First-principles data

Task: estimate the rev-vdW-DF2//r2SCAN+rVV10 result for the reaction Zr(OCH3)4* → Zr vacancy + Zr(OCH3)4(g) at a top Zr atom (originally bonded to 6 F) on β-ZrF4(100) (1.54 nm² cell) (remark: not checked against measurements; a state may be metastable).
Answer: desorption energy (E_des) of the etch product 3.21 eV

Q: What does rev-vdW-DF2//r2SCAN+rVV10 give for the reaction Al(CH3)3* → Al vacancy + Al(CH3)3(g) at a top Al atom (originally bonded to 5 F) on (11-20) surface of α-AlF3 (1.39 nm² surface cell) (remark: not checked against measurements; a state may be metastable; includes a rearrangement of the surface)?
A: The desorption energy (E_des) of the etch product is 1.72 eV.

Task: estimate the ωB97M-V//r2SCAN+rVV10 result for the reaction Hf(C2H5)4* → Hf vacancy + Hf(C2H5)4(g) at a top Hf atom (originally bonded to 5 F and 1 O) on amorphous HfO2 with 6.7×10¹⁴ F atoms/cm² (1.19 nm² surface cell) (remark: not checked against measurements; a state may be metastable; one patch of a glass that a learned potential made; the surface is metastable, as it has a lower form).
Answer: desorption energy (E_des) of the etch product 3.37 eV

Task: estimate the HSE06-D3(BJ)//r2SCAN+rVV10 result for the reaction Hf(CH3COO)2* + 2 F* → Hf vacancy + HfF2(CH3COO)2(g) at a top Hf atom (originally bonded to 6 F) on (100) HfF4 (1.52 nm² surface cell) (remark: not checked against measurements).
Answer: desorption energy (E_des) of the etch product 4.61 eV

Task: estimate the RPBE//r2SCAN+rVV10 result for the reaction Y(hfac)2* + F* → Y vacancy + YF(hfac)2(g) at a top Y atom (originally bonded to 8 F) on (010) YF3 (1.66 nm² surface cell) (remark: not checked against measurements; a state may be metastable).
Answer: desorption energy (E_des) of the etch product 0.39 eV

Q: What does ωB97M-V//r2SCAN+rVV10 give for the reaction AlI* + 2 F* → Al vacancy + AlF2I(g) at a top Al atom (originally bonded to 3 F and 3 O) on surface-fluorinated α-Al2O3(0001), 10.2 F nm⁻² (rebuilt surface geometry, in-plane cell area 1.37 nm²) (remark: not checked against measurements; the starting site has a lower form; the surface has many rebuilt forms, and lower ones may exist)?
A: The desorption energy (E_des) of the etch product is 4.70 eV.

Q: What does ωB97M-V//r2SCAN+rVV10 give for the reaction Sc(acac)2* + F* → Sc vacancy + ScF(acac)2(g) at a top Sc atom (originally bonded to 6 F) on six-coordinated surface site of ScF3(100) (1.62 nm² surface cell) (remark: not checked against measurements; a state may be metastable; crowded by its periodic images; includes a rearrangement of the surface; the vacancy's form may be peculiar to r2SCAN+rVV10)?
A: The desorption energy (E_des) of the etch product is 4.27 eV.

Q: What does HSE06-D3(BJ)//r2SCAN+rVV10 give for the reaction Mg(OCH3)2* + 2 H* (on O) → Mg vacancy holding 2 H + Mg(OCH3)2(g) at a top Mg atom (originally bonded to 5 O) on pristine MgO(100) surface (1.41 nm² surface cell) (remark: not checked against measurements; a state may be metastable)?
A: The desorption energy (E_des) of the etch product is 4.28 eV.